At the Vashishta (force field) level, zinc-blende InP (space group F-43m) (-2.25% uniaxial strain along [110]) shows an E_strain of 3.415 meV/atom and a σ_uniaxial (tensile > 0) of -1.917 GPa.

According to DFT (PBEsol), SnGeTe2 (space group R-3m) (+2% [11-20] uniaxial strain, lateral dimensions fixed) has an E_strain of 3.240 meV/atom and a σ_uniaxial (tensile > 0) of 1.867 GPa.

At the PET-OMat-S (machine-learned potential) level, Cs2MnFeS4 (space group Imm2) (ε_biax = -3% in the (001) plane, all other strains zero) (remark: not the ground state) shows an E_strain of 5.643 meV/atom and an average in-plane normal stress (+ tensile, − compressive) of -1.144 GPa.

According to DFT (PBEsol), LiGaVS4 (space group Imma) (ε_biax = +3% in the (100) plane, all other strains zero) (remark: doubtful) has an E_strain of 14.30 meV/atom.

According to MACE-MPA-0 (machine-learned potential), Fe2Pt3Ni3 (space group P4mm) ([001] axis strained uniaxially by +1%) has an E_strain of 0.724 meV/atom and a σ_uniaxial (tensile > 0) of 1.755 GPa.

According to PET-OMat-S (machine-learned potential), alpha-Rh2O3 (+1% (0001) biaxial strain) has an E_strain of 1.998 meV/atom and an average in-plane normal stress (+ tensile, − compressive) of 2.937 GPa.

At the PBE+D3(BJ) level, 1T-SnSe2 (space group P-3m1) (-1.5% (0001) biaxial strain) shows an E_strain of 4.235 meV/atom and an average in-plane normal stress (+ tensile, − compressive) of -1.805 GPa.

According to SevenNet-l3i5 (machine-learned potential), Pb4SnS3Te2 (space group I4mm) (+3% (001) biaxial strain) has an E_strain of 16.84 meV/atom and an average in-plane normal stress (+ tensile, − compressive) of 2.804 GPa.

According to MACE-MPA-0+D3(BJ) (machine-learned potential), CaZnO2 (space group P-4m2) (+1.5% (001) biaxial strain) has an E_strain of 3.050 meV/atom and an average in-plane normal stress (+ tensile, − compressive) of 3.012 GPa.

At the DFT (PBEsol) level, CsAg2In2As3 (space group P-4m2) (-0.75% biaxial strain in the (001) plane) shows an E_strain of 0.631 meV/atom and an average in-plane normal stress (+ tensile, − compressive) of -0.512 GPa.

At the MACE-MPA-0 (machine-learned potential) level, A-type Y2O3 (space group P-3m1) (ε_biax = +3% in the (11-20) plane, all other strains zero) shows an E_strain of 21.81 meV/atom and an average in-plane normal stress (+ tensile, − compressive) of 7.849 GPa.

At the rigid-ion Morse (force field) level, ZnSnO3 (space group C2/m) (+3.6% [010] uniaxial strain, lateral dimensions fixed) shows an E_strain of 13.69 meV/atom and a σ_uniaxial (tensile > 0) of 9.691 GPa.

According to DFT (PBEsol), Ge7Si (space group Cmm2) (+2% (001) biaxial strain) has an E_strain of 8.676 meV/atom and an average in-plane normal stress (+ tensile, − compressive) of 2.985 GPa.

According to PET-MAD-S 1.6 (machine-learned potential), a sheet of Al2SeS (+1.5% biaxial strain in its plane) has an E_strain of 4.492 meV/atom and an average in-plane stress (tensile positive) of 1.591 N/m.

At the PET-OMAD-S (machine-learned potential) level, Sc2InN3 (space group C2/m) (+1.6% (001) biaxial strain) shows an E_strain of 6.782 meV/atom and an average in-plane normal stress (+ tensile, − compressive) of 5.669 GPa.

According to rVV10, Ga4TeSe3 (space group P3m1) ([11-20] axis strained uniaxially by +0.75%) has an E_strain of 0.333 meV/atom and a σ_uniaxial (tensile > 0) of 0.482 GPa.

According to MACE-MPA-0 (machine-learned potential), Ge2BiSb3Te8 (space group Cm) (-2.4% uniaxial strain along [100], other dimensions held) has an E_strain of 2.616 meV/atom and a σ_uniaxial (tensile > 0) of -1.059 GPa.

At the DFT (PBEsol) level, Cu2CdSnTe4 (space group I-42m) (+2.4% biaxial strain in the (001) plane) shows an E_strain of 5.576 meV/atom and an average in-plane normal stress (+ tensile, − compressive) of 1.264 GPa.

At the DFT (PBEsol) level, Ga3AlAs4 (space group Cm) (+1.5% uniaxial strain along [001]) shows an E_strain of 1.408 meV/atom and a σ_uniaxial (tensile > 0) of 1.342 GPa.

At the PET-OMat-S (machine-learned potential) level, MnHg2Te3 (space group Cm) (+3% [010]/[001] shear strain) shows an E_strain of 1.140 meV/atom and a shearing stress (τ) of 0.344 GPa.

According to Tersoff (force field), Ge4Si3 (space group R3m) (-2.4% (0001) biaxial strain) has an E_strain of 15.74 meV/atom and an average in-plane normal stress (+ tensile, − compressive) of -5.072 GPa.

At the DFT (PBEsol) level, NiAg (space group R-3m) (+3% (11-20) biaxial strain) (remark: doubtful: it includes the strain energy of another functional's geometry) shows an E_strain of 42.88 meV/atom.

At the r2SCAN meta-GGA level, a sheet of H2CdO2 (+1% biaxial strain in its plane) shows an E_strain of 0.630 meV/atom and an average in-plane stress (tensile positive) of 0.696 N/m.

At the DFT (PBE) level, InAlNSb (space group R3m) (-1.5% uniaxial strain along [1-100]) (remark: doubtful) shows an E_strain of 0.229 meV/atom.